Relaxed structures from a DFT study of a free-standing 1.28 nm diameter [110] nanowire of Al3Hf (I4/mmm); D022 structure, 42 atoms per repeat

They can include metastable forms, forms that only their symmetry keeps from distorting, and reference structures, such as a clean host or a free molecule. Many lattices were held, and may come from another functional.

A wire (31 Al and 11 Hf atoms), relaxed in PBEsol:
42
Lattice="5.5423 0 0 0 23.3 0 0 -11.65 20.1784" pbc="T F F"
Al 0 5.825 4.971
Hf 2.771 5.825 5.113
Hf 0 3.13 5.152
Hf 0 8.52 5.152
Al 2.771 2.941 5.483
Al 2.771 8.709 5.483
Al 1.352 4.473 7.303
Al 4.19 4.473 7.303
Al 1.352 7.177 7.303
Al 4.19 7.177 7.303
Al 1.317 1.703 7.369
Al 4.226 1.703 7.369
Al 1.317 9.947 7.369
Al 4.226 9.947 7.369
Al 2.771 0.21 9.422
Al 2.771 11.44 9.422
Hf 0 0.373 9.484
Al 0 3.109 9.48
Hf 2.771 3.099 9.504
Hf 0 5.825 9.468
Al 2.771 5.825 9.496
Al 0 8.541 9.48
Hf 2.771 8.551 9.504
Hf 0 11.277 9.484
Al 1.341 1.712 11.602
Al 4.201 1.712 11.602
Al 1.341 9.938 11.602
Al 4.201 9.938 11.602
Al 1.373 4.447 11.661
Al 4.169 4.447 11.661
Al 1.373 7.203 11.661
Al 4.169 7.203 11.661
Al 0 5.825 13.73
Al 2.771 2.83 13.796
Hf 0 3.052 13.765
Hf 2.771 5.825 13.847
Hf 0 8.598 13.765
Al 2.771 8.82 13.796
Al 1.314 4.403 15.801
Al 4.228 4.403 15.801
Al 1.314 7.247 15.801
Al 4.228 7.247 15.801

A wire (31 Al and 11 Hf atoms), relaxed in r2SCAN:
42
Lattice="5.5423 0 0 0 23.3 0 0 -11.65 20.1784" pbc="T F F"
Al 0 5.825 4.97
Hf 0 3.13 5.133
Hf 2.771 5.825 5.101
Hf 0 8.52 5.133
Al 2.771 2.931 5.506
Al 2.771 8.719 5.506
Al 1.349 4.47 7.3
Al 4.193 4.47 7.3
Al 1.349 7.18 7.3
Al 4.193 7.18 7.3
Al 1.312 1.702 7.366
Al 4.23 1.702 7.366
Al 1.312 9.948 7.366
Al 4.23 9.948 7.366
Al 2.771 0.187 9.421
Al 2.771 11.463 9.421
Hf 0 0.367 9.482
Al 0 3.111 9.482
Hf 2.771 3.089 9.496
Hf 0 5.825 9.47
Al 2.771 5.825 9.498
Al 0 8.539 9.482
Hf 2.771 8.561 9.496
Hf 0 11.283 9.482
Al 1.339 1.715 11.602
Al 4.203 1.715 11.602
Al 1.339 9.935 11.602
Al 4.203 9.935 11.602
Al 1.37 4.442 11.661
Al 4.172 4.442 11.661
Al 1.37 7.208 11.661
Al 4.172 7.208 11.661
Al 0 5.825 13.74
Al 2.771 2.831 13.785
Hf 0 3.041 13.778
Hf 0 8.609 13.778
Al 2.771 8.819 13.785
Hf 2.771 5.825 13.85
Al 1.31 4.403 15.809
Al 4.232 4.403 15.809
Al 1.31 7.247 15.809
Al 4.232 7.247 15.809
